Calculations on Ca,Ta-codoped polar orthorhombic Hf0.5Zr0.5O2 (Pca2₁) with 3.12% Ca and 6.25% Ta on the cation sites (fully relaxed at zero stress, one Zr15Hf14Ta2CaO64 special quasirandom structure, uniform switching path that exchanges the polar and spacer layers) with r2SCAN meta-GGA (remark: the same calculation in r2SCAN+rVV10 missed its lab check; another path to the same state is lower; real films switch at far lower fields) yield an intrinsic coercive field from the path's steepest slope (forward) of 12.1 MV/cm and an intrinsic coercive field from the path's steepest slope (backward) of 14.0 MV/cm.

With r2SCAN+rVV10, we obtain for Ca-doped polar orthorhombic HfO2 (Pca2₁) with Ca on 6.25% of cation sites and charge-compensating vacancies on 3.12% of O sites ((001)-oriented film at 0% epitaxial strain, biaxial, one Hf30Ca2O62 special quasirandom structure, uniform switching in which polar layers become spacers and vice versa) (remark: this method missed its lab check; real films switch at far lower fields) an intrinsic coercive field from the path's steepest slope (forward) of 11.0 MV/cm and an intrinsic coercive field from the path's steepest slope (backward) of 6.1 MV/cm.

With DFT (PBEsol), we obtain for HfO2, polar orthorhombic Pca21 structure, O sublattice 3.12% vacant with no charge compensation (film normal (111), +2% biaxial strain, Hf32O62 supercell, collective polarization reversal through the tetragonal phase) (remark: the same calculation in r2SCAN+rVV10 missed its lab check; the tetragonal structure is distorted; real films switch at far lower fields) an intrinsic coercive field from the path's steepest slope (forward) of 14.3 MV/cm and an intrinsic coercive field from the path's steepest slope (backward) of 16.0 MV/cm.

With DFT-LDA, we obtain for Gd-doped polar orthorhombic HfO2 (Pca2₁) with Gd on 6.25% of cation sites and charge-compensating vacancies on 1.56% of O sites ((001)-oriented film at 0% epitaxial strain, biaxial, one Hf30Gd2O63 special quasirandom structure, uniform switching through the t-phase) (remark: the same calculation in r2SCAN+rVV10 missed its lab check; real films switch at far lower fields) an intrinsic coercive field from the path's steepest slope (forward) of 14.0 MV/cm and an intrinsic coercive field from the path's steepest slope (backward) of 12.3 MV/cm.